Calculated properties

beta-nickel(II) pyrophosphate(110) surface, 2 O termination above Ni, from the bulk band edges | r2SCAN+U | ionization potential: 7.80 eV
GdTa₃O₉(10-1) surface (P2₁/m), 2 O termination above Gd and O, from the bulk band edges | HSE06 hybrid DFT | ionization potential: 7.05 eV
KHoP4O12 (C2/c), (110) surface, ending in O over Ho, from the bulk band edges | HSE06 hybrid DFT (remark: 4f levels left out) | ionization potential: 8.23 eV
Bi₄As₂Se₃(0001) surface (P-3m1), Se termination above Bi, from the bulk band edges | HSE06 hybrid DFT | ionization potential: 5.65 eV
La₂Fe₂S₅(100) surface (Cmc2₁), La₂Fe₂S₅ termination above La₂Fe₂S₅, from the bulk band edges | HSE06 hybrid DFT | ionization potential: 4.85 eV
γ-copper(II) molybdate(001) surface, O termination above O, Cu, O, O, Mo, Cu, O, O, Mo, 2 O, O and O, from the bulk band edges | r2SCAN meta-GGA | ionization potential: 6.75 eV
BaPdS₂(110) surface (Cmcm), Ba termination above S, from the bulk band edges | HSE06 hybrid DFT | ionization potential: 4.09 eV
BaMg₂OsH₈(102) surface (P4₂/mmc), a half-occupied layer of H termination above Mg, from the bulk band edges | r2SCAN meta-GGA | ionization potential: 4.95 eV
K2MoO4 (C2/m), (001) surface, ending in 2 O over KMo, from the bulk band edges | r2SCAN meta-GGA | ionization potential: 7.28 eV
Nb2Rh2GaSb (I-42d), (101) surface, ending in half a plane of Rh over NbSb, Rh and NbGa, from the bulk band edges | HSE06 hybrid DFT | ionization potential: 4.51 eV
Ag₂ZnAlF₇ weberite(110) surface, a half-occupied layer of F termination above F and F, from the bulk band edges | r2SCAN meta-GGA | ionization potential: 6.93 eV
33R-silicon carbide(01-12) surface (R3m), Si termination above C (out of SiC) and Si, from the bulk band edges | r2SCAN meta-GGA | ionization potential: 5.82 eV [lab value: SiC (cubic, F-43m): ionisation energy = 7 eV (photoemission threshold)]
Ca₁₁Si₄O₁₈S(101) surface (I4/mmm), CaS termination above Ca, from the bulk band edges | HSE06 hybrid DFT | ionization potential: 5.30 eV
Cu2GaAlTe4 (I-4), (101) surface, ending in Cu over Te, Cu, Te and Al, from the bulk band edges | HSE06 hybrid DFT | ionization potential: 5.25 eV
CaAg₂(CO₃)₂(01-15) surface (R-3), O termination above O and O, from the bulk band edges | HSE06 hybrid DFT | ionization potential: 6.47 eV
CaCrO₄ (calcium chromate) (I4₁/amd), (100) surface, O termination above CaCrO₂, from the bulk band edges | r2SCAN meta-GGA | ionization potential: 7.90 eV